{"formula": "Mo3WN2", "sg": "P-4m2", "case": "V_Mo^{0} center (site 3 of 3), periodic cell with 24 atoms", "xc": "mBEEF", "density of states within about 0.4 eV of the Fermi energy [states/eV per atom]": 0.534}